DFT results

1. monoclinic ordered RbSr0.5Ca0.5As0.5P0.5 (Pm, monoclinic), uniaxial strain ∥ [100]: -1.5%: SevenNet-0+D3(BJ) (machine-learned potential) volume 34.4 Å³/atom
2. tetragonal Cs2ScI5 (P4/mmm, tetragonal), uniaxial strain ∥ [001]: -0.75%: HSE06 calculated band gap 3.07 eV
3. Sc4Pd4Cu4Ga2AlIn (I-42m): SOGGA11 volume 16.7 Å³/atom
4. monoclinic HfTiVSe6 (Cm, monoclinic), uniaxial strain ∥ [010]: +3%: vdW-DF-C09 density of states within about 0.2 eV of the Fermi level 0.601 states/eV per atom, spin polarisation near the Fermi level 79.34 %, largest spin moment on one atom 1.378 μB
5. orthorhombic Ba3Ag3AlCd2Ge6 (F222, orthorhombic): SCAN+rVV10 density of states within about 0.4 eV of the Fermi level 0.261 states/eV per atom
6. TaMnSe5 (P21/m), +1.5% uniaxial strain along [010]: HSE12s (remark: not the ground state) calculated band gap 0.00 eV
7. cubic GdAg2In (Pm-3m, cubic): HSE06 calculated band gap 0.00 eV
8. monoclinic Ru3Ir3Co (Cm, monoclinic), parallel spins: LDA calculated band gap 0.00 eV
9. orthorhombic ordered In1.5Al0.5NSb (Pmm2, orthorhombic): PBEsol density of states within about 0.2 eV of the Fermi level 0.317 states/eV per atom
10. tetragonal Rb3NiO2 (P4_2/mnm, tetragonal), spin polarisation off: MS-B86bl (remark: doubtful: it includes the strain energy of another functional's geometry) energy relative to the ferromagnetic start 563.5 meV per Ni atom
11. MnPtP (P4/nmm): MACE-MPA-0 (machine-learned potential) energy of formation -0.23 eV/atom
12. tetragonal Ca2MgNi4In3 (P-4m2, tetragonal): SevenNet-0 (machine-learned potential) (remark: doubtful: it relaxed to a cell whose proportions differ from the given one's by over 8%) volume 19.9 Å³/atom
13. B1 NaF, (001) in-plane biaxial strain of -1.6%: PBEsol density 2.885 g/cm³, mean distance to the nearest neighbour 2.277 Å, shortest distance from F to its first shell of neighbours 2.277 Å, longest distance from F to its first shell of neighbours 2.330 Å, strain normal to the (001) plane 0.694 %; vs experiment: unstrained NaF (villiaumite, cubic, Fm-3m): density = 2.79 g/cm³
14. hexagonal Mg2Al2O5 (P6_3/mmc, hexagonal): HSE06 onset of strong absorption (10 per μm) 6.188 eV, reflectance at 589 nm 6.237 %, refractive index at 589 nm 1.666, extinction coefficient at 589 nm 0.000, refractive index at 193 nm 1.905, extinction coefficient at 193 nm 0.185
15. orthorhombic C5BCl2MnO5 (Fdd2, orthorhombic), at 2 GPa: r2SCAN0 calculated smallest direct gap 6.016 eV
16. monoclinic Sr2YRuO6 (C2/m, monoclinic): SevenNet-0 (machine-learned potential) energy of formation -2.46 eV/atom
17. rhombohedral AgAl4 (R-3m, rhombohedral), uniaxial strain ∥ [1-100]: -1.2%: EAM (force field) energy relative to the unstrained cell 0.650 meV/atom, uniaxial stress, positive in tension -1.072 GPa
18. hexagonal SbSeCl (P6_3mc, hexagonal): HSE06+D3 volume 28.6 Å³/atom
19. BaSr3Zr4O12 (P-42m): rMGGAC calculated band gap 4.25 eV
20. rhombohedral ordered Cd0.8Zn0.2S (R3m, rhombohedral), (0001) in-plane biaxial strain of +2.4%: r2SCAN volume 24.9 Å³/atom
21. monoclinic Ir3Si4 (C2/m, monoclinic): PBEsol energy of formation -0.52 eV/atom
22. RuNiCu (Imm2): r2SCAN lattice constant a 2.529 Å, lattice constant b 3.637 Å, lattice constant c 7.800 Å, density 10.34 g/cm³, mean distance to the nearest neighbour 2.529 Å, shortest distance from Ni to its first shell of neighbours 2.529 Å
23. HP1-SiS2, uniaxial strain ∥ [001]: -2.4%: PBEsol0 calculated band gap 4.94 eV
24. rhombohedral NbVRu3Si2 (R3m, rhombohedral): TPSS density of states within about 0.2 eV of the Fermi level 0.090 states/eV per atom
25. trigonal Ga6P2AsSb3 (P3m1, trigonal): rSCAN (remark: doubtful: the cell isn't fully relaxed) energy of formation -0.29 eV/atom
26. TlAu2Sb (P4/mmm): r2SCAN energy of formation -0.03 eV/atom
27. hexagonal Pd2BiTe (P-6m2, hexagonal), uniaxial strain ∥ [1-100]: +2.4%: BLYP density of states within about 0.2 eV of the Fermi level 0.515 states/eV per atom, mean Fermi velocity 5.745 10⁵ m/s
28. cubic RuCrCoGa (F-43m, cubic): MACE-MPA-0 (machine-learned potential) longitudinal speed of sound in a polycrystal 5.581 km/s, transverse speed of sound in a polycrystal 2.927 km/s, elastic Debye temperature 417.3 K
29. orthorhombic LaIrSi2 (Cmcm, orthorhombic): r2SCAN+rVV10+SOC (remark: doubtful: it includes the strain energy of another functional's geometry) energy of formation -1.00 eV/atom
30. Sr2Mn4SnSi3 (Amm2): PET-OMat-S (machine-learned potential) (remark: without LO-TO splitting) top optical phonon 347 cm-1
31. rhombohedral Cd4SnSTe4 (R-3m, rhombohedral): r2SCAN-L (remark: doubtful: it includes the strain energy of another functional's geometry) energy of formation -0.40 eV/atom
32. tetragonal PtAgIr6 (P4/mmm, tetragonal): HSE06 volume 14.5 Å³/atom